Simulation summary

With r²SCAN on HSE06 geometries, we obtain for the Nb-vacancy pair (Nb_{Hf}–V_{O}) in monoclinic HfO2 (P2_1/c) (charge -1, spin 1, on the O site with 4 Hf at a mean 2.20 Å, about C1 symmetry, nucleus: O with 2 Hf at 2.00 to 2.07 Å and 1 Nb at 2.14 Å, 2.14 Å from the atom with the most spin) (remark: in a test radical the isotropic part was over 25% off the all-electron value) an isotropic ¹⁷O hyperfine coupling a of -1.84 MHz and an axial ¹⁷O hyperfine coupling b (A∥ = a + 2b) of -1.84 MHz. Calculations on a Hg dopant on an Al site in α-Al2O3 (charge 0, spin 1/2, about C1 symmetry, nucleus: O with 3 Al at 1.83 to 1.98 Å and 1 Hg at 2.05 Å, 4.13 Å from the atom with the most spin) with PBEsol on HSE06 geometries yield an isotropic ¹⁷O hyperfine coupling a of -28.2 MHz, an axial ¹⁷O hyperfine coupling b (A∥ = a + 2b) of -32.1 MHz, a quadrupole coupling eQVzz/h of ¹⁷O of -4.99 MHz and a net spin on the atom (in its Voronoi cell) of 0.188 electrons. With DD-PBE0 on HSE06 geometries, we obtain for the Ga-Ti pair (Ga_{Hf}–Ti_{Hf}) in HfZrO4 (Pc) (polar orthorhombic phase, Hf and Zr in alternate (001) planes, charge 0, spin 1/2, about C1 symmetry, nucleus: O with 1 Hf at 2.10 Å, 1 O at 2.17 Å, 1 Ti at 2.17 Å and 1 Zr at 2.22 Å, 2.17 Å from the atom with the most spin) (remark: a lower, rearranged state exists) an isotropic ¹⁷O hyperfine coupling a of -69.4 MHz, an axial ¹⁷O hyperfine coupling b (A∥ = a + 2b) of -75.0 MHz, a quadrupole coupling eQVzz/h of ¹⁷O of -6.55 MHz and a net spin on the atom (in its Voronoi cell) of 0.467 electrons. With DD-PBE0 on HSE06 geometries, we obtain for the Ge-N pair (Ge_{Zr}–N_{O}) in monoclinic ZrO2 (charge 0, spin 1/2, on the O site with 3 Zr at a mean 2.09 Å, about C1 symmetry, nucleus: O with 3 Zr at 2.05 to 2.17 Å, 2.81 Å from the atom with the most spin) (remark: this charge is never the stable one) an isotropic ¹⁷O hyperfine coupling a of -10.3 MHz, an axial ¹⁷O hyperfine coupling b (A∥ = a + 2b) of -5.35 MHz, a quadrupole coupling eQVzz/h of ¹⁷O of 0.74 MHz and a net spin on the atom (in its Voronoi cell) of 0.032 electrons.